Computed values

## InCl3/Ru(0001), clean surface, coverage 0.99 per nm², reacted: split into InCl (on Ru) and 2 × Cl (on Ru), 2 In-Cl bonds opened
rev-vdW-DF2 results
shortest bond from adsorbate In to surface Ru: 2.74 Å